{"formula": "NbN", "sg": "Fm3̄m", "case": "isotropic in-plane tensile strain, (110) orientation, out-of-plane lattice spacing optimized", "xc": "RPBE", "remark": "in r2SCAN the structure is unstable, or nearly so, even before it's strained", "mean in-plane true stress (at 24% biaxial strain) [GPa]": 51.4, "mean in-plane true stress (at 26% biaxial strain) [GPa]": 51.9, "mean in-plane true stress (at 28% biaxial strain) [GPa]": 51.7, "mean in-plane true stress (at 30% biaxial strain) [GPa]": 51.3, "mean in-plane true stress (at 32% biaxial strain) [GPa]": 50.7}
{"formula": "monoclinic ZrO₂", "case": "La-Nb pair (La_Zr–Nb_Zr), charge -1, spin 1/2, about C1 symmetry, nucleus: O with 3 Zr at 2.08 to 2.35 Å, 1 Nb at 2.25 Å and 1 O at 2.39 Å, 2.25 Å from the atom with the most spin", "xc": "DD-PBE0 on HSE06 geometries", "isotropic ¹⁷O hyperfine coupling a [MHz]": -0.03, "axial ¹⁷O hyperfine coupling b (A∥ = a + 2b) [MHz]": -3.04, "net spin on the atom (in its Voronoi cell) [electrons]": 0.028}
{"formula": "a free-standing (100) film of 8 cation layers cut from rock salt (Fm-3m) GaN", "case": "2×2 cell, with 3 H2O taken up on each face per 36 Å² cell", "xc": "one-shot HSE06 on r2SCAN+rVV10 orbitals and geometries", "remark": "not checked against measurements; it may have no barrier to the lower form; sensitive to the arrangement of H; only metastable", "change in ionisation energy from the bare film (from the bulk band edge, mean of both faces) [eV]": -0.08}
{"formula": "Si substituting for Al near the a-Al₂O₃/a-InGaZnO₄ interface", "case": "0.9 Å from interface 1 on the amorphous Al₂O₃ side", "xc": "hybrid DFT (HSE06)", "remark": "one site in one model; shallow levels aren't counted", "stable charge across the gap of amorphous InGaZnO4 [e]": 1}
{"formula": "SiH₃N(CH₃)₂* → SiH₂N(CH₃)₂* + H* on the Si-terminated CoSi₂(111) surface with 1.8 PF₃/nm² preadsorbed", "case": "in-plane cell area 1.12 nm²", "xc": "r2SCAN+rVV10//rev-vdW-DF2", "remark": "the same calculation in rev-vdW-DF2 missed its lab check on clean surfaces' barriers", "activation barrier from the adsorbed reactant [eV]": 0.36}
{"formula": "amorphous InGaZnO₄ with a surface OH density of 6.9 nm⁻²", "case": "band of the bend of OH bonded to Ga and In (mixed with the Hf-O stretch of OH bonded to Hf and In; the lower in wavenumber of 2 such; one mode per cell) at the reacting site before the step O-H* + O-HfCl3* → (O)2HfCl2* + HCl (earlier: HfCl4 binds at O-H and loses Cl as HCl), in-plane cell area of 1.2 nm²", "xc": "DFT (PBEsol)", "remark": "such values missed their lab check in r2SCAN+rVV10; one small patch, and a learned potential made the glass", "harmonic wavenumber [cm-1]": 574}
{"formula": "indium zinc oxide (amorphous, 1 In per 3 Zn)", "case": "O atom (bonded to 2 In and 2 Zn; 3.15 Å from the defect) (the higher in coupling of 2 such) at an O vacancy holding one H (charge -1; as H on metal; the missing O was bonded to 2 In and 1 Zn; nearest metals Zn at 1.9 Å, In at 2.1 Å, In at 2.2 Å, Zn at 2.6 Å and Zn at 2.9 Å)", "xc": "HSE06 on r2SCAN geometries", "remark": "such values missed their lab check; a learned potential made the glass; it may ionize in a larger cell; metals trap two of the electrons, and in HSE06 such forms are almost never as stable as charge +1", "quadrupole coupling C_Q of ¹⁷O [MHz]": 3.83}
{"formula": "amorphous InGaZnO_x (In/Ga/Zn molar ratio 10/1/1)", "case": "In atom (bonded to 6 O at 2.13 to 2.36 Å), melt-quench model no. 5, without defects", "xc": "r2SCAN with semicore states", "remark": "such values missed their lab check, which had only other elements; a learned potential made the glass", "quadrupole coupling C_Q of ¹¹⁵In [MHz]": -159}
{"formula": "monoclinic Ga₂O₃", "case": "In-vacancy pair (In_Ga–Vac_Ga), charge -2, spin 1/2, on the Ga site with 4 O at a mean 1.84 Å and the Ga site with 6 O at a mean 2.00 Å, about Cs symmetry, nucleus: Ga with 4 O at 1.83 to 1.87 Å, 4.29 Å from the atom with the most spin", "xc": "hybrid DFT (HSE06)", "quadrupole coupling eQVzz/h of ⁶⁹Ga [MHz]": 14.4, "field-gradient asymmetry η": 0.62, "net spin on the atom (in its Voronoi cell) [electrons]": 0.000}
{"formula": "Ta₂N", "sg": "P3̄m1", "case": "freestanding [101̄0]-oriented nanowire, 0.62 nm in diameter,, 12 atoms/cell, cell formula Ta₈N₄", "xc": "PBEsol on rescaled r2SCAN geometries", "remark": "another spin state competes", "density of states at the Fermi level [states/(eV atom)]": 1.39}
{"formula": "4H-SiC(0001), with one H on each top Si atom", "case": "etch step (*C)3Si• + CHF3(g) → (*C)3SiF + CHF2(g) (the dangling bond taking F from CHF3), 0.98 nm² cell", "xc": "HSE06-D3(BJ)//r2SCAN+rVV10 with a ωB97M-V cluster correction", "remark": "r2SCAN+rVV10 missed its lab check on barriers; on the hexagonally stacked one of this polytype's two terraces; semilocal DFT tends to lower or remove radicals' barriers", "activation barrier (from the adsorbed state) [eV]": 1.22, "transition-state energy (relative to the separated reactants) [eV]": 1.09, "reverse barrier (from the adsorbed products) [eV]": 2.50, "overall barrier (largest rise from any state to a later one, desorption included) [eV]": 1.22}
{"formula": "Re(0001) (clean surface)", "case": "ordered monolayer of the phosphonic acid C10H6F17O3P (R-PO(OH)2 → RPO3H* + ½ H2, R = 1H,1H,2H,2H-perfluorodecyl), Γ = 3.05 molecules nm⁻², 1/cell", "xc": "optB88-vdW on rev-vdW-DF2 geometries", "remark": "not checked against measurements; noisy by about 0.05 eV", "work function of the uncoated surface [eV]": 5.25}
{"formula": "polar orthorhombic HfO₂", "sg": "Pca2₁", "case": "F-N pair (F_O–N_O), charge +1, spin 1/2, on the O site with 3 Hf at a mean 2.10 Å and the O site with 3 Hf at a mean 2.10 Å, about C1 symmetry, nucleus: F with 3 Hf at 2.13 to 2.34 Å, part of the defect, 2.86 Å from the atom with the most spin", "xc": "PBEsol on HSE06 geometries", "remark": "the electron may be partly the host's own", "net spin on the atom (in its Voronoi cell) [electrons]": -0.002}
{"formula": "diffusion of the interstitial O along the coincidence interface of B20 CoSi(001) with Ti-terminated TiN(111)", "case": "periodic interface cell with 6:15 surface cells, 0° between the lattices, TiN strain 1.5% × -2.4%", "xc": "DFT (PBEsol)", "remark": "the same calculation in r2SCAN missed its lab check; an idealized interface; not relaxed in its magnetic state; the interface was relaxed in a higher electronic state", "migration barrier (along [100]) [eV]": 1.58, "migration barrier (along [010]) [eV]": 1.95, "migration barrier in the easiest direction minus the bulk's [eV]": 0.61, "migration barrier in the easiest direction minus the bulk's, plus the segregation energy [eV]": -3.37}
{"formula": "Ru(PhEt)(chd) adsorbed on Ru(10-15) precovered with 5.9 CO per nm²", "case": "1.69 nm² cell, PhEt: ethylbenzene, chd: 1,3-cyclohexadiene", "xc": "rev-vdW-DF2", "remark": "a bond is so stretched that an adsorbate may be little more than its pieces; an adsorbate's ring lies on the surface, and has nearly left its metal", "shortest bond from adsorbate Ru to surface Ru [Å]": 2.55, "shortest bond from adsorbate C to surface Ru [Å]": 2.16, "longest C-C bond length within the adsorbate [Å]": 1.53, "Ru-H bond length within the adsorbate [Å]": 1.99, "Ru-C bond length within the adsorbate [Å]": 2.15}
{"formula": "elementary step TaCl₅* → TaCl₄* + Cl* on the Al termination of Al₃Ta(110) at 17.2 nm⁻² H precoverage", "case": "in-plane cell area 1.4 nm²", "xc": "harmonic transition-state theory on rev-vdW-DF2", "remark": "this method missed its lab check on clean surfaces' barriers; the surface itself rearranges; the search may have missed a lower arrangement of the layer; may include a further rebuilding of the surface; any barrier to entering the layer is left out; may be too fast, as any rise to the separated fragments isn't counted", "log10 of the reaction probability per collision from the gas (300 °C, if the layer doesn't block it)": 0.0}